First-principles data

| Compound | Symmetry | Case | Functional | Result |
|---|---|---|---|---|
| monoclinic ordered ZrS1.75Se0.25 | Cm, #8 | - | PET-OMat-S+D3(BJ) (machine-learned potential) | volume 22 Å^3/atom |
| tetragonal PdTa | P4/nmm, #129 | - | rMS-RPBEl | computed band gap 0.0 eV |
| Cd5HgSe6 | Cm | Al substituting for Cd (site 4 of 5), 1 in 15 | vdW-DF2 | computed energy gap between occupied and unoccupied states 0.000 eV |
| RhTa4 | - | (110) surface slab, roughly 10 Å in thickness, a {310} face of the cubic parent, outermost tantalum substituted with niobium | PBEsol | average distance from each atom to its closest neighbor 2.732 Å; vertical distance between the top and bottom atoms 8.709 Å; substituent–host NN distance in the slab 2.697 Å |
| tetragonal La5NS4 | I4/mmm, #139 | - | PBEsol | density of states N(E) averaged over approximately EF ± 0.2 eV 0.449 states/eV per atom |
| tetragonal Ru2BaAsP | I4mm, #107 | Ge at the As position, 1/5 substitution | r²SCAN | density of states N(E) averaged over approximately EF ± 0.4 eV 0.363 states/eV per atom |
| orthorhombic ordered In0.75Al0.25As0.5Sb0.5 | Amm2, #38 | - | HSE06 | computed largest gap near EF 0.425 eV; computed energy gap between occupied and unoccupied states 0.425 eV |
| Ti3S | Cmcm | - | PBEsol | formation energy -1.0 eV per atom |